At the DFT-r2SCAN level, RbSnGe2As3 (Pnma, No. 62) shows a G of 12 GPa and a modulus of elasticity of 30 GPa.